Computed values

We ran HSE06-D3(BJ) on r²SCAN+rVV10 geometries on an anti-aligned van der Waals bilayer of SnS2 with an AbC bottom layer and a CbA top layer (out-of-plane pressure of 1 GPa, stacking labeled bottom to top, anions in uppercase) (remark: not checked against measurements; sensitive to the layer spacing, which this method didn't relax) and found that its energy (enthalpy) relative to AbC AcB stacking is 161.14 meV per unit cell. When an anti-aligned van der Waals bilayer of ZrSe2 with an AbC bottom layer and a CbA top layer (out-of-plane pressure of 8 GPa, stacking labeled bottom to top, anions in uppercase) is calculated with rev-vdW-DF2 (remark: not checked against measurements; sensitive to the choice of valence shells), the energy (enthalpy) relative to AbC AcB stacking is 346.49 meV per unit cell and the interlayer spacing between the facing atomic planes is 2.994 Å. We ran DFT-LDA on two-layer PtS2 in antiparallel alignment with one layer translated half the way from AbC AcB to AbC BaC stacking (out-of-plane pressure of 2 GPa, stacking labeled bottom to top, anions in uppercase) (remark: not checked against measurements) and found that its energy (enthalpy) relative to AbC AcB stacking is 47.37 meV per unit cell and its interlayer spacing between the facing atomic planes is 2.572 Å. We ran rev-vdW-DF2 on an antiparallel bilayer of SnSe2 in AbC CbA stacking (under a vertical pressure of 8 GPa, sites lettered from the bottom, anions in capitals) (remark: not checked against measurements; sensitive to the choice of valence shells) and found that its energy (enthalpy) relative to AbC AcB stacking is 666.90 meV per unit cell and its interlayer spacing between the facing atomic planes is 3.161 Å. We ran r²SCAN+rVV10 on an antiparallel bilayer of PtSe2 with its upper layer shifted 1/6 of the cell's long diagonal from AbC CbA stacking (under a vertical pressure of 8 GPa, sites lettered from the bottom, anions in capitals, AbC AcB is at 1/3) (remark: not checked against measurements) and found that its energy (enthalpy) relative to AbC AcB stacking is 330.72 meV per unit cell, its interlayer spacing between the facing atomic planes is 2.777 Å and its electrostatic potential step (vacuum above minus below) is 37.8 mV.